Relaxed structures from a DFT study of interstitial C near the interface of SiO2 on Si(001) (model 2)

They can include metastable forms and reference structures, such as a clean host or a free molecule. Learned potentials proposed many of the starting structures, and made any amorphous part.

A periodic cell (CH6O84Si167, charge -2), relaxed in r2SCAN:
258
Lattice="12.1738 0 0 0 12.1738 0 0.0833 -0.0539 29.9199" pbc="T T T"
H 12.133 8.179 0.05
Si 9.079 6.941 0.194
Si 7.022 10.732 0.537
Si 4.123 5.235 0.689
O 7.86 7.918 0.657
Si 0.946 0.392 0.814
O 8.626 5.558 0.902
H 3.53 1.216 1.126
Si 10.062 2.991 1.067
O 3.882 6.791 1.057
Si 11.176 7.745 1.083
O 2.056 11.408 1.138
Si 4.915 1.744 1.228
Si 0.028 4.077 1.222
Si 10.917 11.628 1.248
Si 7.326 8.829 1.938
O 3 9.092 1.874
Si 6.155 0.04 2.214
Si 8.748 4.58 2.217
Si 1.145 2.32 2.295
Si 4.747 3.743 2.381
Si 3.555 7.645 2.415
Si 9.932 1.139 2.467
Si 12.068 6.059 2.454
Si 11.007 9.645 2.459
Si 2.526 10.554 2.454
Si 6.755 4.268 3.524
Si 5.601 7.997 3.504
Si 7.944 0.653 3.626
Si 9.045 9.182 3.613
Si 4.363 11.488 3.616
Si 2.964 2.996 3.684
Si 1.809 6.672 3.699
Si 10.283 5.454 3.809
Si 0.649 10.217 3.825
Si 11.656 1.803 3.868
Si 6.149 6.122 4.886
Si 3.693 1.158 4.973
Si 7.329 2.474 4.978
Si 2.409 4.838 5.047
Si 9.656 7.346 5.039
Si 4.957 9.712 5.018
Si 8.512 10.989 5.01
Si 10.99 3.655 5.147
Si 0.065 12.103 5.128
Si 1.238 8.428 5.167
Si 5.508 1.83 6.338
Si 4.312 5.485 6.299
Si 1.913 0.565 6.418
Si 9.131 3.035 6.414
Si 7.873 6.703 6.396
Si 11.518 7.889 6.433
Si 3.118 9.099 6.404
Si 6.728 10.359 6.399
Si 10.351 11.54 6.403
Si 0.635 4.271 6.479
Si 6.125 0.016 7.727
Si 4.908 3.664 7.7
Si 3.708 7.28 7.742
Si 9.762 1.202 7.755
Si 1.275 2.405 7.769
Si 8.523 4.874 7.753
Si 12.168 6.09 7.814
Si 7.304 8.53 7.763
Si 10.956 9.731 7.782
Si 2.506 10.93 7.78
Si 7.943 0.603 9.103
Si 11.607 1.79 9.113
Si 3.102 3.05 9.104
Si 6.708 4.257 9.111
Si 10.342 5.461 9.143
Si 1.865 6.72 9.114
Si 5.492 7.928 9.134
Si 9.125 9.124 9.124
Si 0.636 10.352 9.117
Si 4.331 11.58 9.117
Si 0.034 -0.017 10.518
Si 3.714 1.219 10.477
Si 7.313 2.411 10.461
Si 10.973 3.611 10.463
Si 2.486 4.884 10.453
Si 6.131 6.104 10.468
Si 9.754 7.314 10.477
Si 1.258 8.55 10.488
Si 4.915 9.774 10.501
Si 8.554 10.968 10.477
Si 1.901 0.598 11.841
Si 9.139 2.977 11.807
Si 0.643 4.261 11.774
Si 4.319 5.49 11.824
Si 7.945 6.719 11.842
Si 11.583 7.94 11.823
Si 5.513 1.827 11.875
Si 3.077 9.193 11.856
Si 6.74 10.415 11.856
Si 10.36 11.545 11.883
Si 1.278 2.451 13.122
Si 8.565 4.836 13.105
Si 12.176 6.084 13.11
Si 3.737 7.349 13.143
Si 9.701 1.177 13.238
Si 4.944 3.683 13.217
Si 7.425 8.617 13.177
Si 6.062 0.007 13.29
Si 11.005 9.728 13.272
Si 2.453 10.971 13.303
Si 11.606 1.866 14.407
Si 1.85 6.731 14.387
Si 3.078 3.091 14.516
Si 6.816 4.29 14.549
Si 10.38 5.381 14.457
Si 5.595 8.01 14.467
Si 7.852 0.601 14.686
Si 9.202 9.135 14.68
Si 0.613 10.369 14.69
Si 4.249 11.568 14.731
Si 11.449 3.756 15.746
Si 2.679 5.052 15.744
Si 6.533 6.289 15.76
Si 9.591 7.082 15.848
Si 12.084 0.128 15.889
Si 1.254 8.409 15.908
Si 3.541 1.31 15.97
Si 7.373 2.532 16.028
Si 4.897 9.642 16.053
Si 8.494 10.941 16.116
O 8.037 6.693 16.41
Si 4.476 6.197 16.885
Si 11.685 7.353 17.15
Si 10.075 0.161 17.196
Si 3.303 8.281 17.209
Si 1.551 1.061 17.26
Si 5.356 2.1 17.251
C 10.79 3.284 17.386
Si 6.735 10.048 17.517
Si 9.246 2.416 17.57
Si 1.378 4.841 17.682
O 0.362 6.144 17.863
Si 0.22 2.941 18.146
O 4.692 3.29 18.162
H 1.905 0.033 18.277
O 5.916 1.002 18.319
O 11.318 8.363 18.38
Si 4.157 4.753 18.631
O 3.045 8.543 18.829
O 2.547 4.866 18.902
Si 5.992 11.719 18.991
O 8.582 2.68 19.082
O 8.838 7.827 19.277
Si 7.317 8.477 19.306
O 9.754 10.192 19.418
Si 10.479 11.643 19.369
O 6.255 7.259 19.541
Si 10.213 8.661 19.495
O 4.512 11.418 19.612
O 0.229 2.69 19.788
O 12.03 11.607 19.901
O 4.923 5.043 20.042
O 7.053 11.797 20.216
Si 2.927 8.36 20.43
O 9.647 0.268 20.521
H 7.235 9.295 20.539
Si 8.693 2.961 20.659
Si 5.378 6.462 20.655
O 2.288 0.066 20.844
O 1.428 7.925 20.862
O 10.934 8.501 20.923
Si 3.619 11.307 20.945
O 4.051 7.332 21.003
O 8.025 4.375 21.102
Si 8.166 0.241 21.193
O 10.205 2.975 21.226
O 3.189 9.774 21.158
Si 0.71 12.078 21.201
Si 11.785 2.667 21.258
O 7.871 1.81 21.476
O 11.797 6.272 21.747
Si 12.2 7.829 21.653
O 12.228 1.224 21.865
O 6.269 6.114 21.978
O 4.535 11.724 22.214
O 0.203 3.763 22.291
O 0.662 10.92 22.315
Si 7.177 4.834 22.401
H 8.156 11.661 22.446
O 6.269 3.586 22.899
Si 12.026 5.198 22.91
O 0.087 8.548 23.125
Si 12.206 10.115 23.538
O 8.157 5.203 23.655
O 1.121 5.727 23.748
Si 4.56 -0.033 23.763
O 4.879 1.542 23.831
O 10.694 10.665 23.787
O 10.769 5.238 23.923
Si 5.995 2.641 24.173
O 3.109 11.822 24.407
Si 9.403 4.753 24.591
O 5.697 11.356 24.597
O 9.529 3.14 24.723
O 7.286 1.858 24.788
O 8.189 10.543 24.792
O 6.265 8.826 24.945
O 0.939 10.368 24.873
O 5.571 6.275 25.007
Si 9.702 11.042 25.008
O 3.191 5.167 25.101
O 9.6 0.489 25.179
Si 1.602 5.359 25.221
O 5.396 3.639 25.295
Si 6.691 10.337 25.335
Si 8.789 1.88 25.403
Si 2.352 10.892 25.477
O 0.923 3.936 25.648
Si 4.693 5.047 25.596
Si 6.028 7.551 25.89
O 3.303 9.646 25.889
O 9.234 5.423 26.071
O 1.23 6.59 26.212
O 10.302 10.172 26.233
O 2.875 2.366 26.571
O 7.391 7.217 26.691
O 0.42 1.514 26.838
Si 1.353 2.863 26.789
O 2.109 11.69 26.861
O 8.73 2.175 26.994
O 4.865 7.878 26.966
O 6.628 10.501 26.966
H 3.614 2.641 27.124
O 4.693 5.173 27.211
Si 8.291 5.999 27.256
Si 3.723 8.96 27.301
O 12.002 8.475 27.51
Si 1.072 7.401 27.604
Si 11.11 9.847 27.581
Si 0.892 0.186 27.675
O 7.3 4.802 27.751
O 2.415 8.257 27.94
O 11.991 11.174 27.886
O 5.433 2.907 28.106
O 1.167 3.653 28.17
Si 5.776 4.497 28.189
O 5.494 0.275 28.261
O 4.393 10.036 28.326
Si 5.815 10.845 28.355
O 9.284 0.125 28.485
Si 8.867 1.691 28.515
O 9.155 6.582 28.503
O 0.915 6.245 28.746
O 9.98 9.755 28.764
Si 5.858 1.651 29.051
O 1.295 0.708 29.158
O 7.456 1.786 29.293
Si 1.327 4.759 29.317
O 9.87 2.63 29.37
Si 9.385 11.074 29.585
O 5.531 5.102 29.658
O 2.903 4.713 29.758

A periodic cell (CH6O84Si167, charge -2), relaxed in r2SCAN:
258
Lattice="12.1738 0 0 0 12.1738 0 0.0833 -0.0539 29.9199" pbc="T T T"
H 12.109 8.187 0.053
Si 9.061 6.955 0.209
Si 7.016 10.748 0.546
Si 4.107 5.244 0.687
O 7.843 7.938 0.658
Si 0.935 0.406 0.812
O 8.597 5.573 0.912
H 3.524 1.23 1.111
Si 10.048 3.005 1.062
O 3.858 6.8 1.052
Si 11.158 7.756 1.093
O 2.044 11.419 1.132
Si 4.908 1.759 1.223
Si 0.01 4.09 1.229
Si 10.905 11.642 1.243
Si 7.311 8.844 1.944
O 2.985 9.103 1.868
Si 6.143 0.056 2.216
Si 8.732 4.588 2.219
Si 1.131 2.331 2.294
Si 4.734 3.756 2.379
Si 3.537 7.655 2.41
Si 2.511 10.564 2.449
Si 9.917 1.153 2.461
Si 12.05 6.069 2.461
Si 10.988 9.66 2.458
Si 6.743 4.276 3.525
Si 5.585 8.005 3.498
Si 7.932 0.667 3.626
Si 9.028 9.192 3.614
Si 4.348 11.5 3.61
Si 2.952 3.006 3.68
Si 1.795 6.68 3.698
Si 10.264 5.46 3.811
Si 0.633 10.228 3.818
Si 11.639 1.814 3.864
Si 6.131 6.131 4.88
Si 3.681 1.171 4.968
Si 7.316 2.485 4.978
Si 2.394 4.845 5.045
Si 9.639 7.353 5.036
Si 4.94 9.72 5.006
Si 8.495 11 5.008
Si 10.972 3.662 5.149
Si 0.05 12.113 5.121
Si 1.218 8.438 5.158
Si 5.494 1.837 6.337
Si 4.297 5.489 6.296
Si 1.899 0.578 6.406
Si 9.114 3.043 6.42
Si 7.854 6.709 6.392
Si 11.502 7.893 6.427
Si 3.1 9.107 6.387
Si 6.707 10.368 6.393
Si 10.338 11.547 6.395
Si 0.619 4.279 6.477
Si 6.105 0.021 7.727
Si 4.893 3.669 7.702
Si 3.681 7.287 7.725
Si 9.745 1.203 7.754
Si 1.261 2.412 7.764
Si 8.505 4.885 7.758
Si 12.152 6.099 7.811
Si 7.279 8.538 7.754
Si 10.942 9.736 7.77
Si 2.496 10.94 7.757
Si 7.926 0.598 9.102
Si 11.591 1.794 9.106
Si 3.088 3.05 9.103
Si 6.692 4.26 9.117
Si 10.325 5.477 9.144
Si 1.848 6.726 9.109
Si 5.458 7.936 9.114
Si 9.108 9.127 9.107
Si 0.634 10.359 9.085
Si 4.309 11.58 9.111
Si 2.471 4.888 10.445
Si 6.088 6.119 10.449
Si 3.702 1.216 10.476
Si 7.298 2.402 10.461
Si 10.955 3.617 10.453
Si 9.737 7.336 10.477
Si 1.251 8.572 10.469
Si 4.881 9.771 10.491
Si 8.53 10.953 10.472
Si 0.036 12.152 10.493
Si 1.89 0.583 11.841
Si 9.128 2.98 11.804
Si 0.624 4.266 11.761
Si 4.294 5.493 11.825
Si 7.897 6.751 11.81
Si 11.578 7.992 11.805
Si 6.708 10.394 11.843
Si 10.367 11.519 11.843
Si 5.499 1.818 11.877
Si 3.055 9.185 11.866
Si 8.479 4.858 13.05
Si 12.173 6.13 13.05
Si 1.292 2.456 13.102
Si 9.724 1.143 13.188
Si 4.918 3.683 13.212
Si 3.685 7.327 13.167
Si 7.36 8.61 13.198
Si 6.067 -0.016 13.276
Si 11.004 9.753 13.301
Si 2.452 10.969 13.322
Si 10.299 5.517 14.304
Si 11.636 1.79 14.372
Si 1.811 6.678 14.413
Si 3.063 3.112 14.519
Si 5.538 7.957 14.503
Si 7.901 0.559 14.621
Si 6.776 4.287 14.554
Si 9.16 9.158 14.666
Si 4.277 11.532 14.736
Si 0.626 10.39 14.751
Si 11.108 3.722 15.498
Si 2.402 4.941 15.849
Si 6.399 6.231 15.836
Si 9.469 7.108 15.821
Si 3.677 1.33 15.925
Si 7.501 2.489 15.91
Si 1.196 8.368 15.922
Si 12.175 0.2 15.999
Si 4.873 9.593 16.09
Si 8.527 10.97 16.126
O 7.941 6.681 16.405
Si 4.239 6.055 16.947
Si 5.582 2.035 17.145
Si 11.517 7.391 17.089
Si 10.127 0.227 17.226
Si 3.235 8.227 17.244
Si 1.8 1.042 17.319
C 10.605 3.669 17.255
Si 0.061 4.452 17.36
Si 6.76 10.009 17.518
Si 9.289 2.535 17.553
O 12.139 6.05 17.792
O 5.286 3.363 18.037
O 5.979 0.897 18.234
O 11.279 8.436 18.319
H 2.143 12.114 18.258
Si 1.446 3.092 18.579
Si 4.284 4.479 18.645
O 3.016 8.553 18.858
O 2.88 3.75 19.021
Si 6.057 11.674 19.01
O 8.586 2.693 19.058
O 8.851 7.823 19.296
Si 7.314 8.429 19.282
Si 10.516 11.644 19.379
O 6.271 7.184 19.477
Si 10.22 8.67 19.494
O 9.769 10.205 19.463
O 4.581 11.4 19.655
O 12.087 11.618 19.862
O 0.699 2.795 20.005
O 4.942 4.965 20.057
O 7.12 11.848 20.227
Si 2.96 8.335 20.456
H 7.173 9.24 20.52
O 9.725 0.264 20.555
Si 8.822 2.982 20.622
Si 5.408 6.4 20.614
O 2.333 0.02 20.859
O 1.473 7.886 20.914
O 10.983 8.454 20.889
O 10.401 2.983 20.969
O 4.087 7.279 20.967
Si 3.674 11.274 20.976
O 8.187 4.387 21.142
Si 8.241 0.269 21.213
O 3.256 9.736 21.196
Si 0.747 12.042 21.193
Si 11.944 2.675 21.299
O 8.035 1.852 21.5
Si 12.222 7.789 21.664
O 11.827 6.226 21.754
O 0.089 1.186 21.865
O 6.328 6.082 21.926
O 4.574 11.707 22.249
O 0.659 10.864 22.279
Si 7.242 4.819 22.385
O 0.166 3.72 22.467
H 8.19 11.696 22.469
O 6.324 3.56 22.846
Si 12.021 5.205 22.974
O 0.068 8.521 23.132
Si 12.206 10.094 23.528
O 8.149 5.206 23.688
Si 4.579 -0.019 23.789
O 4.901 1.557 23.826
O 1.12 5.766 23.781
O 10.7 10.663 23.777
O 10.754 5.309 23.964
Si 6.031 2.652 24.144
O 3.118 11.84 24.415
Si 9.401 4.773 24.623
O 5.707 11.385 24.648
O 9.559 3.159 24.724
O 7.317 1.867 24.766
O 0.951 10.37 24.849
O 8.199 10.566 24.801
O 5.563 6.311 24.992
O 6.275 8.85 24.961
Si 9.718 11.053 25.005
O 3.206 5.157 25.079
O 9.631 0.502 25.166
Si 1.625 5.375 25.241
O 5.443 3.673 25.25
Si 8.815 1.892 25.394
Si 6.708 10.356 25.362
Si 2.353 10.901 25.474
Si 4.712 5.061 25.573
O 0.931 3.958 25.659
Si 6.025 7.57 25.896
O 3.299 9.656 25.895
O 9.229 5.425 26.104
O 1.277 6.606 26.238
O 10.319 10.18 26.225
O 2.873 2.39 26.596
O 7.381 7.219 26.701
O 0.416 1.529 26.836
Si 1.347 2.88 26.802
O 2.096 11.701 26.853
O 8.741 2.182 26.983
O 4.861 7.893 26.973
O 6.655 10.506 26.992
H 3.605 2.659 27.162
O 4.703 5.181 27.187
Si 8.281 6.008 27.279
Si 3.724 8.979 27.312
O 12.009 8.489 27.514
Si 1.084 7.42 27.625
Si 11.111 9.858 27.584
Si 0.886 0.201 27.675
O 7.297 4.806 27.77
O 11.985 11.189 27.89
O 2.419 8.284 27.967
O 5.417 2.918 28.1
O 1.136 3.667 28.18
Si 5.767 4.506 28.188
O 5.499 0.289 28.256
O 4.398 10.057 28.327
Si 5.822 10.86 28.368
O 9.269 0.133 28.479
Si 8.865 1.703 28.508
O 9.146 6.598 28.518
O 0.911 6.263 28.762
O 9.972 9.767 28.757
Si 5.855 1.666 29.047
O 1.29 0.723 29.156
O 7.452 1.814 29.28
Si 1.311 4.771 29.328
O 9.872 2.638 29.362
Si 9.376 11.085 29.582
O 5.51 5.118 29.651
O 2.89 4.714 29.753

A periodic cell (CH6O84Si167, charge -1, net moment 1 μB), relaxed in r2SCAN:
258
Lattice="12.1738 0 0 0 12.1738 0 0.0833 -0.0539 29.9199" pbc="T T T"
H 12.142 8.182 0.052
Si 9.082 6.944 0.193
Si 7.024 10.736 0.535
Si 4.128 5.239 0.687
O 7.864 7.921 0.66
Si 0.949 0.395 0.813
O 8.63 5.563 0.906
H 3.532 1.22 1.136
Si 10.066 2.995 1.067
O 3.889 6.795 1.058
Si 11.18 7.749 1.081
O 2.06 11.412 1.14
Si 4.918 1.748 1.229
Si 0.032 4.08 1.218
Si 10.92 11.632 1.248
Si 7.329 8.834 1.936
O 3.004 9.095 1.878
Si 6.158 0.043 2.212
Si 8.751 4.584 2.216
Si 1.148 2.323 2.293
Si 4.75 3.747 2.381
Si 3.559 7.647 2.413
Si 9.935 1.142 2.467
Si 12.07 6.061 2.451
Si 11.011 9.647 2.458
Si 2.529 10.557 2.454
Si 6.759 4.271 3.525
Si 5.604 8 3.504
Si 7.947 0.656 3.625
Si 9.049 9.185 3.612
Si 4.367 11.491 3.614
Si 2.967 2.999 3.682
Si 1.811 6.674 3.696
Si 10.288 5.457 3.808
Si 0.652 10.219 3.823
Si 11.659 1.806 3.866
Si 6.152 6.126 4.887
Si 3.695 1.16 4.971
Si 7.331 2.476 4.977
Si 2.411 4.841 5.045
Si 9.66 7.349 5.036
Si 4.959 9.714 5.016
Si 8.515 10.992 5.008
Si 10.993 3.656 5.145
Si 0.068 12.105 5.125
Si 1.242 8.429 5.163
Si 5.509 1.832 6.336
Si 4.314 5.487 6.297
Si 1.915 0.566 6.414
Si 9.133 3.036 6.411
Si 7.877 6.706 6.395
Si 11.522 7.891 6.429
Si 3.121 9.1 6.402
Si 6.73 10.361 6.397
Si 10.355 11.541 6.398
Si 0.637 4.273 6.476
Si 6.126 0.018 7.724
Si 9.764 1.202 7.75
Si 4.909 3.666 7.697
Si 8.524 4.875 7.749
Si 3.71 7.281 7.739
Si 1.278 2.406 7.763
Si 12.17 6.092 7.809
Si 7.307 8.534 7.761
Si 10.96 9.734 7.779
Si 2.508 10.93 7.776
Si 7.945 0.602 9.098
Si 11.61 1.788 9.106
Si 3.102 3.049 9.1
Si 6.71 4.258 9.106
Si 10.343 5.462 9.137
Si 1.865 6.72 9.11
Si 5.494 7.93 9.13
Si 9.13 9.127 9.123
Si 0.64 10.352 9.114
Si 4.331 11.579 9.112
Si 2.486 4.884 10.447
Si 0.038 -0.016 10.515
Si 3.716 1.219 10.473
Si 7.312 2.409 10.453
Si 10.974 3.609 10.451
Si 6.128 6.104 10.462
Si 9.755 7.313 10.474
Si 1.26 8.548 10.486
Si 4.914 9.774 10.497
Si 8.551 10.968 10.475
Si 1.907 0.592 11.84
Si 9.142 2.975 11.795
Si 0.642 4.257 11.764
Si 4.316 5.491 11.82
Si 7.94 6.728 11.834
Si 11.582 7.94 11.821
Si 5.516 1.823 11.869
Si 3.077 9.193 11.853
Si 6.737 10.415 11.853
Si 10.363 11.537 11.875
Si 1.299 2.457 13.112
Si 8.551 4.833 13.085
Si 12.191 6.084 13.103
Si 3.734 7.349 13.139
Si 9.692 1.173 13.223
Si 4.95 3.681 13.203
Si 7.416 8.618 13.18
Si 6.06 0.006 13.289
Si 11 9.723 13.273
Si 2.455 10.966 13.305
Si 11.632 1.804 14.375
Si 10.351 5.438 14.426
Si 1.855 6.734 14.393
Si 3.1 3.087 14.516
Si 6.815 4.284 14.549
Si 5.587 8.015 14.47
Si 7.851 0.597 14.687
Si 9.193 9.144 14.684
Si 0.612 10.355 14.685
Si 4.251 11.561 14.733
Si 11.156 3.654 15.664
Si 2.706 5.055 15.742
Si 6.516 6.283 15.75
Si 12.076 0.099 15.906
Si 9.565 7.101 15.868
Si 1.243 8.406 15.917
Si 3.546 1.302 15.972
Si 7.372 2.526 16.027
Si 4.895 9.641 16.064
Si 8.481 10.94 16.124
O 8.014 6.69 16.413
Si 4.466 6.194 16.912
Si 10.064 0.148 17.214
Si 11.671 7.352 17.157
Si 3.292 8.289 17.223
Si 1.55 1.044 17.253
Si 5.359 2.09 17.259
C 10.776 3.281 17.377
Si 6.732 10.039 17.531
Si 9.229 2.4 17.587
Si 1.397 4.841 17.7
O 0.346 6.112 17.82
Si 0.22 2.927 18.114
O 4.693 3.281 18.167
H 1.903 0.051 18.301
O 5.928 0.993 18.317
O 11.32 8.325 18.412
Si 4.165 4.739 18.654
O 3.039 8.54 18.839
O 2.548 4.843 18.914
Si 5.995 11.713 19.004
O 8.572 2.683 19.086
O 8.833 7.813 19.292
Si 7.312 8.464 19.32
O 9.751 10.177 19.401
Si 10.477 11.627 19.387
O 6.242 7.249 19.539
Si 10.208 8.648 19.517
O 4.513 11.415 19.613
O 0.218 2.724 19.753
O 12.031 11.593 19.898
O 4.923 5.034 20.06
O 7.059 11.791 20.221
Si 2.922 8.36 20.445
O 9.647 0.249 20.536
H 7.226 9.284 20.55
Si 8.688 2.964 20.668
Si 5.375 6.458 20.671
O 2.29 0.057 20.829
O 1.419 7.935 20.865
O 10.927 8.517 20.945
O 4.042 7.322 21.005
Si 3.624 11.306 20.952
O 8.023 4.377 21.107
Si 8.165 0.236 21.21
Si 11.79 2.681 21.235
O 10.209 2.973 21.205
O 3.2 9.771 21.167
Si 0.715 12.074 21.198
O 7.873 1.807 21.479
Si 12.197 7.84 21.671
O 0.067 1.239 21.826
O 11.793 6.285 21.752
O 6.274 6.118 21.985
O 4.538 11.733 22.215
O 0.21 3.778 22.261
O 0.662 10.933 22.323
Si 7.182 4.838 22.414
H 8.146 11.659 22.463
O 6.276 3.589 22.906
Si 12.031 5.202 22.908
O 0.095 8.56 23.137
Si 12.208 10.128 23.551
O 8.168 5.212 23.656
O 1.129 5.726 23.741
Si 4.563 -0.027 23.768
O 4.88 1.547 23.829
O 10.695 10.675 23.791
O 10.777 5.227 23.921
Si 5.995 2.644 24.182
O 3.111 11.826 24.407
Si 9.409 4.754 24.597
O 5.701 11.359 24.595
O 9.526 3.14 24.723
O 7.285 1.858 24.794
O 8.191 10.546 24.793
O 6.268 8.829 24.943
O 0.941 10.382 24.883
O 5.576 6.276 25.008
Si 9.703 11.046 25.016
O 3.193 5.176 25.104
O 9.6 0.493 25.186
Si 1.604 5.362 25.22
O 5.396 3.643 25.3
Si 6.693 10.339 25.336
Si 8.787 1.883 25.41
Si 2.358 10.899 25.484
O 0.923 3.939 25.644
Si 4.694 5.052 25.601
Si 6.033 7.554 25.89
O 3.307 9.651 25.891
O 9.243 5.426 26.074
O 1.224 6.594 26.206
O 10.305 10.174 26.237
O 2.88 2.373 26.555
O 7.398 7.221 26.689
O 0.423 1.518 26.838
Si 1.358 2.865 26.784
O 2.118 11.698 26.867
O 8.729 2.181 26.999
O 4.87 7.882 26.966
O 6.628 10.505 26.967
H 3.616 2.631 27.12
O 4.696 5.178 27.216
Si 8.296 6.003 27.256
Si 3.727 8.96 27.302
O 12.004 8.478 27.513
Si 1.074 7.402 27.601
Si 11.115 9.85 27.583
Si 0.895 0.191 27.677
O 7.305 4.806 27.751
O 2.418 8.255 27.937
O 11.996 11.177 27.888
O 5.439 2.91 28.107
O 1.179 3.654 28.167
Si 5.782 4.5 28.19
O 5.493 0.277 28.265
O 4.394 10.035 28.33
Si 5.813 10.847 28.355
O 9.288 0.128 28.487
Si 8.868 1.694 28.518
O 9.159 6.585 28.504
O 0.917 6.246 28.743
O 9.985 9.758 28.767
Si 5.861 1.653 29.051
O 1.296 0.714 29.161
O 7.458 1.784 29.3
Si 1.333 4.762 29.312
O 9.871 2.634 29.373
Si 9.388 11.077 29.585
O 5.538 5.102 29.662
O 2.905 4.717 29.763
